Simulation summary

crystal & space group & theory & remark & result \\
\hline
RbAlBr$_6$ & #1 & r2SCAN+rVV10 shifted to the HSE06 gap & - & computed energy difference ΔE (absorption onset minus band gap) 0.04 eV; direct absorption onset at α = 10 μm⁻¹ 3.37 eV; α$_{direct}$ at λ = 589 nm 0.00 per μm; ideal solar cell efficiency for a 0.5 μm thick absorber with direct absorption only 1.9 % \\
Cs$_3$SbO$_4$ & #62 & r2SCAN+rVV10 & - & electric field gradient V$_{zz}$ at Sb -1.66 ×10²¹ V/m²; EFG asymmetry parameter η at the Sb site 0.67; Sb quadrupolar coupling magnitude 21.8 MHz; max. NQR freq. (Sb) 6.10 MHz \\
K$_2$LiCdF$_6$ & #225 & r2SCAN & - & L* (CIELAB colour) 29; CIELAB a* -3; CIELAB b* -8; C* (CIELAB color) 9 \\
Fe$_3$O$_2$F$_4$ & #12 & r2SCAN+U & - & volume per atom 11.4 Å³/atom \\
SmYNBr3 & C2/m & r2SCAN+rVV10 & 4f levels left out & energy above the hull (EAH) 3 meV per atom; theoretical density 5.22 g/cc \\
Y(TeO$_3$)F & #11 & r2SCAN & - & electric field gradient V$_{zz}$ at Y 3.05 ×10²¹ V/m²; EFG asymmetry parameter η at the Y site 0.59; electric field gradient V$_{zz}$ at Te -44.0 ×10²¹ V/m²; EFG asymmetry parameter η at the Te site 0.27; electric field gradient V$_{zz}$ at F 3.28 ×10²¹ V/m²; EFG asymmetry parameter η at the F site 0.42 \\
LaMn$_2$B$_6$ & #71 & r2SCAN & - & elastic shear modulus 177 GPa; modulus of elasticity in tension 407 GPa; Poisson's ratio ν 0.15; theoretical density 5.99 g/cc; bulk modulus 191 GPa; universal anisotropic index 0.16 \\
Mn$_3$Ni$_2$Pt$_3$ & #71 & r2SCAN & - & logarithmic volume derivative of the magnetic moment 0.52; bulk modulus 186 GPa \\